Within rev-vdW-DF2, the step in which adsorbed Ir(CH₂CHCH₂)₂ and adsorbed O react to give adsorbed Ir(CH₂CHCH₂) and adsorbed CH₂CH(CH₂)O on Ir(100) (remark: this method missed its lab check; only an estimate, as no saddle converged) is found to have a ΔE‡ from the separately adsorbed reactants of 3.01 eV.